First-principles data

CdMnO3 (I4/mcm, no. 140) (in the CdTiO3 lattice) was studied in optPBE-vdW, where its magnetic moment equals 0.60 Bohr magnetons per atom.
Within r2SCAN+SOC, Ca2PtAu (Amm2, no. 38) (uniaxially strained by +1.2% along [100]) is found to have an average volume per atom of 23.9 A^3/atom.
Within TASK, Bi2ScSbTe6 (Pm, no. 6) is found to have a hole effective mass m_h* harmonically averaged over directions of 0.243 m_0.
Within r²SCAN, Ti3MoIr2 (P-3m1, no. 164) is found to have a density of states within about 0.4 eV of the Fermi energy of 0.277 states/eV per atom.
monoclinic niobium ditelluride ((100) biaxial strain, ε = -0.5%) was studied in HLE17, where its density of states within about 0.2 eV of the Fermi energy equals 0.473 states/eV per atom.
Within HSE06, YBiO4 (I41/amd) is found to have an electron effective mass m* of 0.32 m_0.
Within r²SCAN, CsV2S2O (P4/mmm) is found to have a magnetic moment of 0.00 Bohr magnetons per atom.
ZrNbI6 (P-31m) was studied in mTASK (remark: doubtful: a missing or small moment may come from starting with too little spin, or none), where its density of states within about 0.2 eV of the Fermi energy equals 1.044 states/eV per atom.
Within PBEsol, Mg4IrCu3 (P4/mmm, no. 123) is found to have an average volume per atom of 14.9 A^3/atom.
Pb4ZnS4Se (R3m, no. 160) was studied in r²SCAN, where its electron effective mass m* equals 0.90 m_0.
Within EAM (force field), Ti2Ag3 (I4/mmm, no. 139) (at 15 GPa) is found to have an average volume per atom of 16.0 A^3/atom.
InGa4AlN6 (P3, no. 143) (uniaxially strained by -1% along [0001]) was studied in GFN1-xTB (tight binding), where its average volume per atom equals 13.4 A^3/atom.
Rb2BaZn2S4 (C2/m, no. 12) was studied in PBEsol, where its calculated density equals 3.716 g/cc, its mean nearest-neighbour distance equals 2.628 Å, its lattice constant a equals 16.36 Å, its b-axis lattice constant equals 4.093 Å, its unit cell dimension c equals 8.468 Å and its angle between the a and c axes of the conventional cell equals 116.6 degrees.
Within PBEsol, delta-vanadyl phosphate (+2% [001] uniaxial strain, lateral dimensions fixed) is found to have a softest optical mode frequency at q = 0 (negative if unstable) of 37.59 cm^-1, an average ε_∞ of 4.075, a n_avg (long-wavelength limit, mean over directions) of 2.019 and an optical birefringence (extraordinary minus ordinary) of 0.192.
Within LDA, Nb2CoIrSi2 (P-4m2, no. 115) is found to have a calculated energy band gap of 0.48 eV.
strontium orthostannate (P2_1/c, no. 14) was studied in HSE06, where its enthalpy of formation equals -2.37 eV atom⁻¹.
Ag4HF3 (Pm-3m, no. 221) was studied in GW (G0W0@r2SCAN), where its calculated minimum vertical band gap equals 1.841 eV.
Zr2CrAg (P4/mmm, no. 123) was studied in PBEsol, where its density of states within about 0.2 eV of the Fermi energy equals 1.024 states/eV per atom, its Fermi velocity averaged over the Fermi surface equals 3.063 10⁵ m/s, its Hill shear modulus equals 26.25 GPa, its E_Hill equals 73.56 GPa, its elastic stiffness coefficient c11 equals 187.4 GPa and its elastic stiffness coefficient c12 equals 90.99 GPa.
Cu2Al2SeTe3 (C2, no. 5) was studied in SevenNet-0 (machine-learned potential), where its average volume per atom equals 26.5 A^3/atom.
Within r2SCAN-L, sodium chromium disulfide (P-3m1, no. 164) (in the NaRhS2 lattice) is found to have a calculated energy band gap of 1.52 eV.
Within r2SCAN-L, Nb4CrFe3 (P4/mmm, no. 123) is found to have a density of states within about 0.2 eV of the Fermi energy of 0.799 states/eV per atom, a spin polarization near the Fermi level of 52.26 % and a maximum local spin moment of 1.351 Bohr magnetons.
BeAs2 (P21/c) (at 5 GPa) was studied in PBEsol, where its hole effective mass m_h* harmonically averaged over directions equals 0.299 m_0.
Within r²SCAN, Ba2HfNbO6 (Fm-3m, no. 225) ((111) biaxial strain, ε = +3%) (remark: doubtful) is found to have a total energy per atom referenced to zero strain of 23.50 meV per atom.
cadmium titanate (Pnma, no. 62) (uniaxially strained by -1.6% along [001]) was studied in r²SCAN, where its hole effective mass m_h* harmonically averaged over directions equals 4.551 m_0, its median of the optical transition energies equals 5.568 eV, its total energy per atom referenced to zero strain equals 2.358 meV per atom and its longitudinal stress in uniaxial tension (+) or compression (−) equals -4.062 GPa.
Sc2GeTe (P3m1, no. 156) (ordered P3m1 structure with 38% unlike-atom pairs) was studied in r²SCAN, where its average volume per atom equals 23.9 A^3/atom.
Pd7Ni3 (C2/m, no. 12) was studied in r²SCAN, where its magnetic moment equals 0.51 Bohr magnetons per atom.
Within PBEsol, HfTaSi3C5 (Cm, no. 8) is found to have an enthalpy of formation of -0.02 eV atom⁻¹.
GeSi8C3 (P3m1) was studied in PET-OMAD-S (machine-learned potential), where its elastic stiffness coefficient c44 equals 63.00 GPa, its polycrystalline Poisson's ratio ν (Hill average) equals 0.284, its empirically estimated Vickers hardness equals 8.565 GPa, its polycrystalline longitudinal sound velocity equals 7.755 km s⁻¹, its transverse acoustic velocity v_T in polycrystalline form equals 4.257 km s⁻¹ and its θ_D from the mean sound velocity equals 576.3 K.
Within r²SCAN, ScPt2Cd (P4/mmm) (at 20 GPa) is found to have an average volume per atom of 15.7 A^3/atom.
Mg2SnSe4 (I-42m) was studied in PET-MAD-S 1.6+D3(BJ) (machine-learned potential), where its average volume per atom equals 28.0 A^3/atom.
Within rev-vdW-DF2, TiAg (P4/mmm, no. 123) is found to have an elastic stiffness coefficient c13 of 96.86 GPa, an elastic stiffness coefficient c33 of 179.4 GPa, an elastic stiffness coefficient c44 of 69.33 GPa, a polycrystalline Poisson's ratio ν (Hill average) of 0.359, a polycrystalline longitudinal sound velocity of 4.664 km s⁻¹ and a transverse acoustic velocity v_T in polycrystalline form of 2.187 km s⁻¹.
Zr3Au (P4/mmm) was studied in HSE06 (remark: doubtful: it includes the strain energy of another functional's geometry), where its enthalpy of formation equals -0.30 eV atom⁻¹.